Computed values

With r²SCAN, we obtain for H at a Σ = 13 (31-40)[0001] symmetric tilt GB in hexagonal close-packed Ru (most stable interstitial site, one solute atom per 0.83 nm²) (remark: this method missed its lab check) a solute trapping energy relative to an interstitial site in bulk Ru, negative if trapped of -0.22 eV.